a-SiO₂ with an OH site density of 4.1 sites/nm², reaction O-H* + SiH(NMe2)3 → O-SiH(NMe2)2* + HNMe2 (SiH(NMe2)3 = tris(dimethylamino)silane) at a full inhibitor layer of (dimethylamino)trimethylsilane (bound by SiMe3(NMe2) + H* → SiC3H9* + C2H7N; 2.8 per nm²), less one molecule per cell,, surface cell area 1.45 nm² by r2SCAN+rVV10 (remark: not checked against measurements; a higher saddle may lie on the way; an unconfirmed saddle; one patch of a glass that a learned potential made; the slab has a lower form) → transition-state energy (relative to the separated reactants) 0.19 eV, activation barrier (from the adsorbed state) 0.89 eV, shift of the transition-state energy by the inhibitor (inhibited less uninhibited surface, each at its best site) 0.85 eV